r2SCAN with spin–orbit coupling predicts that NiPt (Pmmn) has a magnetic anisotropy energy of 1.3 meV per magnetic atom.